DFT results

- CH3CH(CH3)OH adsorbed on Mo(110) with an Cl precoverage of 8.0 nm⁻², lateral cell area: 1.12 nm²: r²SCAN+rVV10//rev-vdW-DF2 (remark: the same calculation in rev-vdW-DF2 missed its lab check on clean surfaces; the layer rearranges into a higher form than its reference, and a lower one may exist) Ead (negative = bound) -0.49 eV, adsorption energy difference from the bare surface (positive if weaker) 0.71 eV
- SiH4 on Ni/Si-terminated NiSi(111) with 6.9 preadsorbed Cl atoms/nm², lateral cell area: 1.16 nm²: rev-vdW-DF2 (remark: this method missed its lab check on clean surfaces) Ead (negative = bound) -0.29 eV
- Ir(acac)(CO)2 adsorbed on Ir(211) precovered with 6.6 CH3 per nm², 1.82 nm² cell, acac: acetylacetonate: RPBE//rev-vdW-DF2 (remark: the same calculation in rev-vdW-DF2 missed its lab check on clean surfaces) Ead (negative = bound) 2.44 eV, adsorption energy difference from the bare surface (positive if weaker) 4.41 eV
- CH4 adsorbed on a free monolayer of MoSe2, coverage 0.66 per nm², intact: r²SCAN+rVV10 (remark: not checked against measurements) energy of adsorption, negative when adsorption is favorable -0.12 eV